First-principles data

- pristine (001) facet of monoclinic-phase HfO2, ordered monolayer of the carboxylic acid C8H8O2 (R-COOH → RCOO* + H*, R = benzyl, H* on a surface anion), Γ = 3.79 molecules nm⁻², 2/cell: optB88-vdW on rev-vdW-DF2 geometries (remark: not checked against measurements; the surface may rebuild to a lower form; includes a rearrangement of the surface) reaction energy per molecule (from the uncoated surface and the gas, negative if favourable) -3.06 eV
- reactant complex (RC) for the abstraction Ta(CH3)3Cl2(g) + Br(g) → Ta(CH2)(CH3)2Cl2(g) + HBr(g), doublet state: ωB97X-D3(BJ) entropy at 298 K and 1 bar relative to the separated reactants -123.2 J/(mol K), Ta-Br distance (additional bond between the two reactants) 2.88 Å, Ta-Br Mayer bond order (additional bond between the two reactants) 0.37, Cl-Br distance (additional bond between the two reactants) 2.68 Å, Cl-Br Mayer bond order (additional bond between the two reactants) 0.41, total Hirshfeld charge on the first reactant's atoms 0.00 e
- reaction Ni(tmeda)Cl2* → Ni(tmeda)Cl* + Cl* on Al/Ni-terminated NiAl(110) precovered with 6.1 Cl per nm², 1.64 nm² cell, tmeda: tetramethylethylenediamine: rev-vdW-DF2 (remark: this method missed its lab check on clean surfaces' barriers; the barrier may be too high, as the path starts above the reactants' lowest state; the layer rearranges into a higher form than its reference, and a lower one may exist; the search may have missed a lower arrangement of the layer; no saddle was found on the path) energy of the proposed path's top above the adsorbed reactant 0.55 eV, energy of the proposed path's top less that on the clean surface, both relative to the gas 0.10 eV
- vacuum-separated HfO2 (111) slab containing 6 cation planes and constructed from the non-centrosymmetric orthorhombic structure (space group Pca2_1), polar axis along c, 1×2 supercell (90 Å²) with 2 OH⁻ adsorbed on the positive surface and 2 H⁺ on the negative surface, 2 Y substituting for Hf and 1 oxygen vacancy, dopants in the outermost cation layer of the positive polar surface: PBEsol on r2SCAN+rVV10 geometries (remark: not checked against measurements) solution energy (taking up bixbyite Y2O3 and giving off monoclinic HfO2) -1.067 eV per Y
- the aqueous oxidation of the Si-Si bond of Si(OH)3-SiH2BH3⁻ (a cluster model of boron-doped silicon) by HO2⁻, 3 further explicit waters, etchant at 1 mol/L, multistep oxidation: ωB97M-V/SMD//B3LYP-D4 (remark: this method missed its lab check; continuum solvation is poor at so high a charge) electronic energy of the reactant complex relative to the separated reactants -71.5 kJ/mol, electronic energy of the first transition state relative to the separated reactants (Si-O forms) -9.7 kJ/mol, electronic energy of the intermediate relative to the separated reactants (adduct) -52.0 kJ/mol, electronic energy of the second transition state relative to the separated reactants (Si-O forms, Si-Si breaks, O-O breaks and H transfer) -20.5 kJ/mol, electronic energy of the product complex relative to the separated reactants -619.0 kJ/mol
- VN (vanadium nitride) (P-6m2), magnesium diffusing by the vacancy mechanism, at a V lattice site with a paired V vacancy, rich limits bounded by the pure elements or by spontaneously forming vacancies, no competing compounds included: r²SCAN (remark: this method missed its lab check; a structure wasn't relaxed in its final electronic state; diffusion in real samples may be far faster) activation energy of diffusion with equilibrium vacancies (V-rich) 6.62 eV, activation energy of diffusion with equilibrium vacancies (N-rich) 3.91 eV
- Ge vacancy near the interface of HfO2/SiO2 on Si0.75Ge0.25(001) pseudomorphically strained to Si, 1.7 Å into Si0.75Ge0.25 from interface 4, lower (001) face of Si0.75Ge0.25 against SiO2, site bonded to 4 Si: r²SCAN (remark: one site in one model; shallow levels aren't counted; includes a wider rearrangement of the stack; the defect moves or rebonds away from this site) stable charge across the gap of Si0.75Ge0.25 0.00 e
- amorphous In-Ga-Zn oxide (In:Ga:Zn = 2:1:3), O atom (bonded to 2 Ga and 1 Zn at 1.86 to 1.93 Å), defect-free, quenched sample 4: r²SCAN (remark: such values missed their lab check; a learned potential made the glass) quadrupole coupling C_Q of ¹⁷O 5.70 MHz, field-gradient asymmetry η 0.73
- Ru(0001) surface with a 1/4 ML p(2×2) oxygen adlayer in hcp hollow sites, O atom (in C12H9Co2O6; bonded to C; O-C 1.18 Å) of reacted dicobalt hexacarbonyl tert-butylacetylene (split into C12H9Co2O6 (on O and Ru) and H (on Ru)), areal coverage of 0.57 per square nanometer: PBEsol ΔSCF on r2SCAN+rVV10 geometries (remark: its lab check passed, but had no case like this; other products may be lower) core-level O 1s binding energy (from the Fermi level, calibrated to one measured line) 531.16 eV
- aqueous-phase oxidation by H2O2 of the Si-H bond in silicon modeled as a Si(SiH3)3-H cluster, 4 additional explicit water molecules, 1 M etchant, stepwise oxidation: r2SCAN-D4/SMD//B3LYP-D4 (remark: this method missed its lab check; the change with temperature is unreliable) log10 of the Eyring rate per bond in s⁻¹ (80 °C, 1 mol/L of etchant) -3.8
- bare (100) facet of NiO, etch step CCl4(g) → CCl3 (on 2 Ni) + Cl (on 1 Ni), where the CCl3 is held only through its Cl, with no bond from its C to the surface (CCl4 breaking its C-Cl bond), surface unit cell of 1.38 nm²: HSE06-D3(BJ)//r2SCAN+rVV10 (remark: not checked against measurements; no Hubbard U) adsorption energy before reaction (negative if bound) -0.72 eV, reaction energy (from the separated reactants to the product) 0.53 eV, energy of the same dissociation (from the separated reactants to its lowest product found, which may be bonded otherwise than in the equation) 0.37 eV
- pristine β-Ga2O3(010), O atom (in ClMoO2; bonded to Mo) of reacted MoO2Cl2 (split into ClMoO2 (on Ga and O) and Cl (on Ga)), areal coverage of 0.73 per square nanometer: r2SCAN ΔSCF on r2SCAN+rVV10 geometries (remark: its lab check passed, but had no case like this; the surface is metastable, as it has a lower form; other products may be lower; less sure, as electrons probably drifted into a level that the hole pulls down) core-level O 1s binding energy (from the vacuum level of the adsorbate-free surface, calibrated to one measured line) 536.84 eV, core-level O 1s binding-energy shift (relative to the substrate's own line) 0.50 eV, final-state (screening) part of the O 1s shift (relative to the substrate's own line) -0.54 eV
- monoclinic Hf0.5Zr0.5O2 (P21/c) alloyed with Ce at 12.5% of the metal sites, Hf14Zr14Ce4O64 SQS supercell, one configuration, matched to the polar phase's (001) plane at 0% biaxial strain, own lowest-energy orientation: GGA-PBEsol (remark: not checked against measurements) energy relative to the polar Pca21 film -22.1 meV per formula unit
- B diffusion into the Al/Co-terminated CoAl(110) surface, B coverage 1.5 atoms/nm², from the most stable surface site to the most stable subsurface site up to 2.15 Å deep: RPBE on rescaled rev-vdW-DF2 geometries (remark: not checked against measurements) overall barrier (without zero-point energy) 1.49 eV
- reaction TiBr* → Ti* + Br* on Si/Ti-terminated C54-TiSi2(131) (axes a < b < c): optB88-vdW//rev-vdW-DF2 (remark: the same calculation in rev-vdW-DF2 missed its lab check) activation barrier from the adsorbed reactant 0.74 eV
- aqueous conversion of [Cu(C5H7O2)2(H2O)2] (octahedral, doublet, ligand bound by 4 carbonyl O) to [Cu(C5H7O2)2(H2O)] (square pyramidal, doublet, ligand bound by 4 carbonyl O), balanced by liquid water; ligand, in any protonation state: acetylacetonate: ωB97M-V/SMD//B3LYP-D4 with no outer waters (remark: not checked against measurements) standard Gibbs energy change at 25 °C -6.9 kJ/mol
- the aqueous equilibrium [Zr(OH)2(H2O)6]²⁺ + C6H5NO2 ⇌ [Zr(C6H4NO2)(OH)(H2O)5]²⁺ + 2 H2O, ligand, in any protonation state: picolinate: ωB97M-V/C-PCM//B3LYP-D4 with no outer waters (remark: not checked against measurements, and ωB97M-V/SMD's mean absolute error on binding constants is 9.3 log units) log10 of the equilibrium constant at 25 °C 7.2
- Ge(100) (2×1) surface with two H per dimer, one on each dimer atom, reaction Ge-H* + Ti(OiPr)4 → Ge-Ti(OiPr)3* + iPrOH (ligand exchange on a hydrogen-ended surface), surface cell area 1.28 nm²: r2SCAN+rVV10 (remark: not checked against measurements) adsorption energy before reaction (negative if bound) -0.78 eV, reaction energy (from the separated reactants to the separated products) 0.17 eV, reaction energy (from the separated reactants to the adsorbed products, before desorption) -0.39 eV, desorption energy of the gaseous product 0.56 eV
- rutile TiO2 (P42/mnm), Pd_Ti, charge +2, spin 1, about Cs symmetry, nucleus: Pd with 6 O at 1.94 to 1.97 Å, part of the defect, 1.94 Å from the atom with the most spin: r2SCAN on HSE06 geometries (remark: transition-metal guests' couplings missed their lab check; a lower, rearranged state exists; the orbital term is left out, and may be large) axial ¹⁰⁵Pd hyperfine coupling b (A∥ = a + 2b) -4.17 MHz
- isolated-molecule (gas-phase) reaction Al(CH3CH(CH3)O)(CH3)2 + PH3 → Al(CH3)2(PH2) + CH3CH(CH3)OH: transition-state theory with Eckart tunneling on ωB97M-V//ωB97X-D3(BJ) (remark: this method missed its lab check on rates) log10 of the rate constant in cm³ molecule⁻¹ s⁻¹ (100 °C, high-pressure limit) -25.1, log10 of the rate constant in cm³ molecule⁻¹ s⁻¹ (200 °C, high-pressure limit) -22.8, log10 of the rate constant in cm³ molecule⁻¹ s⁻¹ (300 °C, high-pressure limit) -21.2, log10 of the rate constant in cm³ molecule⁻¹ s⁻¹ (400 °C, high-pressure limit) -20.0
- SiO2(101) (α-cristobalite, 4.9 single silanols/nm²), band of the antisymmetric B-Cl stretch of Cl bonded to B (mixed with the skeletal bend at B bonded to two Cl and O; one mode per cell) at the reacting site after the step O-H* + BCl3 → O-BCl2* + HCl, 1.6 nm² supercell: GGA-PBEsol (remark: such values missed their lab check in r2SCAN+rVV10; the product may have lower forms) harmonic wavenumber 922 cm-1
- Ga3AlP4 (P-43m), La on Ga's site, an ordered alloy, with the pure elements as reservoirs: HSE (remark: a hybrid suits this metal reservoir poorly; not checked against measurements) formation energy with Fermi level in mid gap 0.40 eV, most stable charge with Fermi level in mid gap 0.00 e, formation energy with Fermi level at valence band top (charge 0) 0.40 eV
- BP (F-43m), [111] tensile deformation with full transverse and shear relaxation: RPBE true tensile stress (at 15% tensile strain) 33.2 GPa, true tensile stress (at 17.5% tensile strain) 32.2 GPa
- Co(CO)4 adsorbed on Si-terminated CoSi2(111) precovered with 8.1 H per nm², 1.12 nm² cell: rev-vdW-DF2 (remark: the layer has a lower arrangement that the search missed) net Bader charge on the adsorbate -0.90 e, work function change on adsorption 0.14 eV, highest harmonic wavenumber of the adsorbate 2043 cm-1